## In₃AlAs₄ (P-43m, #215), Ti at an interstitial site, an ordered alloy
DD-RSH-CAM results
distance from the Ti atom to its nearest neighbour, As (charge +2): 2.59 Å
distance from the Ti atom to its nearest neighbour, Al (charge +1): 2.71 Å